First-principles data

Crystal, Symmetry, Case, Functional, Remark, Result
(001)-oriented Gd2RuGa4Sn2 surface, "I4/mmm, #139", -, DFT (r2SCAN), -, r2SCAN energy change on adsorption of H2 without dissociation -0.10 eV
Sr2As2S5, Pca21, -, r²SCAN+rVV10, -, volume per atom 24.1 Å³ per atom
pyrochlore cadmium pyrotantalate, -, Al_i defect, a hydrogen-like model (on r²SCAN's band mass), a hydrogen-like estimate, donor ionization energy 0.00 eV; depth of the defect's deepest level from the nearer band edge 0.01 eV
SrPd2Sb2, P4/nmm, (111) surface, r²SCAN+rVV10, -, surface energy 0.94 J m⁻²
NbOsSi, "Pnma, #62", -, DFT (r2SCAN), -, bulk modulus 263 GPa
TlIn3S5, "C2/m, #12", -, DFT (r2SCAN), -, ρ 5.38 g/cm3; E_compound − E_competing phases -7 meV per atom; crystal binding energy relative to isolated atoms 3.42 eV/atom
YIn2Te4, R-3m, -, r²SCAN+rVV10, -, volume per atom 35.8 Å³ per atom
GeRu3O8, "Immm, #71", -, DFT (PBEsol), -, E_form -1.22 eV/atom